Simulation summary

Formula & Case & Theory & Remark & Adsorption energy of the reacted state relative to the gas-phase molecule (negative if exothermic) [eV] \\
\hline
2,2,6,6-tetramethyl-3,5-heptanedione (enol) adsorbed on amorphous Si3N4 with 4.3 NH2 and 4.3 NH per nm² & coverage 0.43 per nm², reacted: 1 of its O on 1 Si, 1 of its C on 1 N, inserted into a surface bond, and in the surface 1 Si-N bond opened & r²SCAN+rVV10 & not checked against measurements; one small patch, and a learned potential made the glass; the surface is metastable, as it has a lower form; other products may be lower & -0.88 \\
SiH$_{3}$/H/Si$_{0.5}$Ge$_{0.5}$(100)-(2×1) with 1 ML H, i.e. one H per surface dimer atom & coverage 0.82 per nm², reacted: SiH4 (with H from the surface, unbound) & ωB97M-V//r²SCAN+rVV10 & not checked against measurements; one random arrangement of the alloy; other products may be lower & -1.15 \\